DFT results

* tetragonal SnPt4Y2Ge3 in P-4m2: DFT (r2SCAN) mean Bader charge (Y) 1.83 e, mean Bader charge (Pt) -1.21 e, mean Bader charge (Sn) 0.63 e, mean Bader charge (Ge) 0.18 e